Within HSE06+D3(BJ), the neutral V$_{\mathrm{Pt}}$ defect (next to 6 Se) in Hf$_{2}$Pt$_{2}$S$_{3}$Se$_{5}$ (P3m1, no. 156) (48-atom cell, chemical potentials of the pure elements) (remark: doubtful: it includes the strain energy of another functional's geometry) is found to have an E$_{f}$ of 3.79 eV. The neutral v$_{\mathrm{V}}$ defect (site 1 of 2) in V$_{2}$NbTa$_{2}$C$_{5}$ (R3m, no. 160) (40-atom cell, chemical potentials of the pure elements) was studied in SCAN+rVV10 (remark: doubtful: it includes the strain energy of another functional's geometry), where its E$_{f}$ equals 4.78 eV. Within LDA, a neutral Ni-on-In antisite (11-fold site) in Sc3Ni2In4 (P-6) (27-atom cell, from the pure elements) (remark: doubtful: it includes the strain energy of another functional's geometry) is found to have an E$_{f}$ of 0.76 eV. Within HSE06, the neutral V$_{\mathrm{Mg}}$ defect (site 1 of 5) in CaMg$_{14}$Zr (P4/mmm, no. 123) (32-atom cell, chemical potentials of the pure elements) (remark: doubtful: it includes the strain energy of another functional's geometry) is found to have an E$_{f}$ of 1.09 eV. The neutral V$_{\mathrm{Br}}$ defect (site 1 of 2) in FrNbOBr$_{4}$ (C2, no. 5) (35-atom cell, chemical potentials of the pure elements) was studied in r2SCAN, where its E$_{f}$ equals 2.29 eV. The neutral V$_{\mathrm{Ti}}$ defect in Ti$_{3}$Co$_{2}$Al$_{3}$ (P-62m, no. 189) (24-atom cell, chemical potentials of the pure elements) was studied in PBEsol, where its E$_{f}$ equals 3.43 eV. The neutral V$_{\mathrm{Ra}}$ defect in RaSr$_{2}$F$_{6}$ (I4/mmm, no. 139) (36-atom cell, chemical potentials of the pure elements) was studied in rMS-RPBEl (remark: doubtful: it includes the strain energy of another functional's geometry), where its E$_{f}$ equals 12.39 eV. Within r2SCAN, a neutral vanadium antisite on the Ti site (site 2 of 3) in Ti$_{3}$VSi$_{2}$Ge$_{2}$ (Pmmm, no. 47) (32-atom cell, chemical potentials of the pure elements) is found to have an E$_{f}$ of 0.65 eV. Within PBEsol, a neutral Sn interstitial in Nb4B2SnP (P-6m2) (32-atom cell, from the pure elements) is found to have an E$_{f}$ of 7.12 eV. The neutral Ga$_{\mathrm{i}}$ defect in In$_{6}$GaN$_{2}$As$_{5}$ (R3m, no. 160) (42-atom cell, chemical potentials of the pure elements) was studied in PBEsol, where its E$_{f}$ equals -0.27 eV. The neutral Co$_{\mathrm{i}}$ defect in La$_{2}$CoCuC (P4/mmm, no. 123) (30-atom cell, chemical potentials of the pure elements) was studied in HSE06 (remark: doubtful: it includes the strain energy of another functional's geometry), where its E$_{f}$ equals 1.82 eV. The neutral V$_{\mathrm{Pd}}$ defect in a sheet of Pt$_{3}$PdSe$_{8}$ (48-atom cell, chemical potentials of the pure elements) was studied in r2SCAN, where its E$_{f}$ equals 3.18 eV. The neutral V$_{\mathrm{Ba}}$ defect in BaPd$_{2}$Bi$_{3}$ (R-3m, no. 166) (24-atom cell, chemical potentials of the pure elements) was studied in PBEsol, where its E$_{f}$ equals 3.40 eV. The neutral Co$_{\mathrm{Al}}$ defect (next to 6 Al, 6 Co and 2 Ir) in IrCo$_{4}$Al$_{5}$ (Cmmm, no. 65) (40-atom cell, chemical potentials of the pure elements) was studied in r2SCAN (remark: doubtful: it includes the strain energy of another functional's geometry), where its E$_{f}$ equals 1.46 eV. Within r²SCAN+rVV10, the neutral Cd$_{\mathrm{Te}}$ defect (next to 4 Cd) in Cd$_{3}$ZnS$_{2}$Te$_{2}$ (P3m1, no. 156) (32-atom cell, chemical potentials of the pure elements) is found to have an E$_{f}$ of 2.94 eV. Within SevenNet-0 (machine-learned potential), the neutral Li$_{\mathrm{i}}$ defect in Ca$_{4}$Bi$_{6}$O$_{13}$ (Amm2, no. 38) (46-atom cell, chemical potentials of the pure elements) is found to have an E$_{f}$ of -1.25 eV. A neutral Ti vacancy (15-fold site) in Ti3AlC (Cmcm) (30-atom cell, from the pure elements) was studied in PBEsol, where its E$_{f}$ equals 4.51 eV. Within r²SCAN+D3(BJ)-ATM, the neutral Li$_{\mathrm{i}}$ defect in Hf$_{2}$S$_{2}$SeTe (P1, no. 1) (24-atom cell, chemical potentials of the pure elements) is found to have an E$_{f}$ of -1.57 eV. The neutral Al$_{\mathrm{i}}$ defect in In$_{3}$AlP$_{2}$As$_{2}$ (P3m1, no. 156) (32-atom cell, chemical potentials of the pure elements) was studied in PBEsol, where its E$_{f}$ equals 1.78 eV. Within r²SCAN+rVV10, the neutral Ni$_{\mathrm{Mn}}$ defect in MnRuNiAl (F-43m, no. 216) (32-atom cell, chemical potentials of the pure elements) is found to have an E$_{f}$ of 0.78 eV. The neutral Cu$_{\mathrm{Mn}}$ defect in CuMnTe$_{2}$ (P-4m2, no. 115) (32-atom cell, chemical potentials of the pure elements) was studied in LDA (remark: doubtful: it includes the strain energy of another functional's geometry), where its E$_{f}$ equals 0.24 eV. Within r²SCAN+SOC, a neutral Rh-on-Pt antisite (site 5 of 5) in WRhPt14 (P4/mmm) (32-atom cell, from the pure elements) (remark: doubtful: it includes the strain energy of another functional's geometry) is found to have an E$_{f}$ of -0.06 eV. Within LDA, the neutral V$_{\mathrm{In}}$ defect (site 5 of 6) in In$_{3}$GaSe$_{2}$S$_{2}$ (P3m1, no. 156) (48-atom cell, chemical potentials of the pure elements) (remark: doubtful: it includes the strain energy of another functional's geometry) is found to have an E$_{f}$ of 3.39 eV. A neutral Sr vacancy in Sr2Pd4CuSi3 (P-4m2) (30-atom cell, from the pure elements) was studied in PET-MAD-S 1.6 (machine-learned potential), where its E$_{f}$ equals 3.65 eV.